RPBE run on Mg diffusion along the coincidence interface of Mo(001) with TiN(001), matched at 8:9 surface cells, rotated by 45°, TiN strained by -0.7% and -0.7% (remark: the same calculation in r2SCAN missed its lab check; an idealized interface) finished: ΔE_sub of Mg relative to the most stable Mg state there = 0.00 eV, relative energy of the substitutional Mg–vacancy pair on Mo sites, referenced to the most stable Mg state there = 0.38 eV, ΔE of the Mg interstitial or interstitialcy vs. the most stable Mg configuration there = 1.65 eV